First-principles data

formula, space group, case, theory, remark, top optical phonon [cm-1]
marcasite-type ruthenium diarsenide, -, +2% strain applied along the [001] axis, GGA-PBEsol, without LO-TO splitting, 304
Pb₆SSe₅, #12, -, HSE, without LO-TO splitting, 166
HgHf₂Ti, #123, -, HISS, without LO-TO splitting, 235
Al₄P₃As, #115, "(001) biaxial strain, ε = +1%", MACE-MPA-0 (machine-learned potential), without LO-TO splitting, 442
Sr2CaPt3Si6, C2/m, -, SevenNet-0 (machine-learned potential), without LO-TO splitting, 325
WVS₃Te, #156, -, rVV10, without LO-TO splitting, 385
Ga₃AlNAs₃, #6, "+1% equibiaxial strain in (001), other strain components zero", r²SCAN, without LO-TO splitting, 504
CaAgAsO₄, #63, -, HSE, without LO-TO splitting, 875